Compound	Space group	Case	Method	Remark	Result
V2GaC	P63/mmc	Sb substituting for Ga, 1 in 8	DFT (PBEsol)	-	substitution energy 0.82 eV
MgAl2B6	P6/mmm	(10-10) surface, 9.1 Å thick	r2SCAN meta-GGA	-	mean nearest-neighbour distance 1.926 Å; slab thickness d between the centres of the outermost atoms 7.771 Å; shortest interatomic distance d_min 1.664 Å
ZrGa2	Cmmm	(010) surface, 12.8 Å film	AM05	doubtful: the k-mesh, or the interpolation on it, may be too coarse	mean density of states in a window of roughly ±0.2 eV centred on E_F 0.352 states/eV per atom
Mn3Al9Si	P6_3/mmc	Mg incorporated on the Mn sublattice (Mg(Mn)), 1 of 6 replaced	PBEsol+SOC	doubtful: the moment doesn't fit the electron count, so bands are partly filled on this k-mesh	net μ_spin per cell 4.583 Bohr magnetons; largest single-site spin moment (m_max) 1.196 Bohr magnetons; magnitude of the largest atomic orbital magnetic moment 0.017 Bohr magnetons